First-principles data

formula & symmetry & case & theory & result \\
\hline
Rh & Fm-3m & randomly placed Sn atoms on Rh sites, 5.8 per 100 lattice sites & PBEsol & smallest nearest-neighbour separation between tin atoms 2.93 angstrom; closest Sn···Rh contact 2.61 angstrom; smallest nearest-neighbour separation between rhodium atoms 2.60 angstrom \\
copper dialuminide (CuAl$_2$) & I4/mcm & Sn randomly substituted for Al, 24.8 per 100 lattice sites, or 37% of the Al sites & PBEsol & smallest nearest-neighbour separation between tin atoms 2.86 angstrom; closest Sn···Cu contact 2.57 angstrom; closest Sn···Al contact 2.74 angstrom; smallest nearest-neighbour separation between copper atoms 2.46 angstrom; closest Cu···Al contact 2.49 angstrom; smallest nearest-neighbour separation between aluminum atoms 2.67 angstrom \\